{"formula": "Ga7P2As4Sb", "sg": "#160", "case": "at 4 GPa", "xc": "TM", "remark": "doubtful: the cell isn't fully relaxed", "V/N [Å³ per atom]": 22}
{"formula": "Sr4ZnCd", "sg": "#129", "xc": "GGA-PBEsol", "V/N [Å³ per atom]": 37}